DFT results

formula, case, method, remark, result
bare amorphous InGaZnO4, "etch step CCl4(g) → CCl3 (on 1 Ga and 1 O) + Cl (on 2 Zn) (CCl4 breaking its C-Cl bond), 1.16 nm² cell", r2SCAN+rVV10, not checked against measurements; one patch of a glass that a learned potential made; the saddle may be that of another motion, "activation energy from the adsorbed state 0.44 eV; transition-state energy relative to the separated reactants -0.60 eV; E_a,rev 2.45 eV; overall barrier (largest rise from any state to a later one) 0.44 eV"
HNEtMe adsorbed on bare TiN(100), 0.86 intact molecules per nm², rev-vdW-DF2, -, length of the shortest adsorbate-to-surface N-Ti bond 2.37 Å